{"compound": "Al2SbAs", "space_group": "I-42d, No. 122", "method": "an optimally tuned hybrid (PBE-based)", "tuned share of exact exchange at short range [%]": 29.9, "spread of the Wannier function that it's tuned on [Å²]": 3.81}
{"compound": "Ta2O5", "space_group": "Pnma, No. 62", "method": "an optimally tuned hybrid (PBE-based)", "tuned share of exact exchange at short range [%]": 24.9, "spread of the Wannier function that it's tuned on [Å²]": 1.15}
{"compound": "As2Se3", "space_group": "C2/m", "method": "an optimally tuned hybrid (PBE-based)", "tuned share of exact exchange at short range [%]": 20.6, "spread of the Wannier function that it's tuned on [Å²]": 3.89}
{"compound": "Pb3Zr2TiO9", "space_group": "P3m1", "method": "an optimally tuned hybrid (PBE-based)", "tuned share of exact exchange at short range [%]": 19.7, "spread of the Wannier function that it's tuned on [Å²]": 2.42}
{"compound": "Ba2WO5", "space_group": "P1, No. 1", "method": "an optimally tuned hybrid (PBE-based)", "tuned share of exact exchange at short range [%]": 24.2, "spread of the Wannier function that it's tuned on [Å²]": 2.68}
{"compound": "cubic BaSnO3", "space_group": "Pm-3m, No. 221", "method": "an optimally tuned hybrid (PBE-based)", "tuned share of exact exchange at short range [%]": 24.7, "spread of the Wannier function that it's tuned on [Å²]": 1.01}
{"compound": "Bi4Si3O12", "space_group": "I-43d, No. 220", "method": "an optimally tuned hybrid (PBE-based)", "tuned share of exact exchange at short range [%]": 27.5, "spread of the Wannier function that it's tuned on [Å²]": 0.98}
{"compound": "Zr3WN6", "space_group": "Cmc21", "method": "an optimally tuned hybrid (PBE-based)", "tuned share of exact exchange at short range [%]": 13.4, "spread of the Wannier function that it's tuned on [Å²]": 2.08}
{"compound": "Ba3Ti2O7", "space_group": "Fmm2, No. 42", "method": "an optimally tuned hybrid (PBE-based)", "tuned share of exact exchange at short range [%]": 21.4, "spread of the Wannier function that it's tuned on [Å²]": 1.63}
{"compound": "LiVMoO6", "space_group": "Cm, No. 8", "method": "an optimally tuned hybrid (PBE-based)", "tuned share of exact exchange at short range [%]": 20.0, "spread of the Wannier function that it's tuned on [Å²]": 1.11}
{"compound": "orthorhombic MgGeN2", "space_group": "Pna21", "method": "an optimally tuned hybrid (PBE-based)", "tuned share of exact exchange at short range [%]": 24.5, "spread of the Wannier function that it's tuned on [Å²]": 1.35}
{"compound": "Cu3TaTe4", "space_group": "P-43m", "method": "an optimally tuned hybrid (PBE-based)", "tuned share of exact exchange at short range [%]": 24.4, "spread of the Wannier function that it's tuned on [Å²]": 3.48}
{"compound": "CsMgI3", "space_group": "P6_3/mmc, No. 194", "method": "an optimally tuned hybrid (PBE-based)", "tuned share of exact exchange at short range [%]": 46.8, "spread of the Wannier function that it's tuned on [Å²]": 2.50}